{"formula": "formation of HCO* and OH* from HCOOH* on molybdenum (110) precovered with CO at an areal density of 7.1 × 10¹⁴ cm⁻²", "case": "periodic surface cell of 1.12 square nanometres", "xc": "RPBE//rev-vdW-DF2", "activation barrier from the adsorbed reactant [eV]": 0.22, "energy of the transition state less that on the clean surface, both relative to the gas [eV]": 0.47}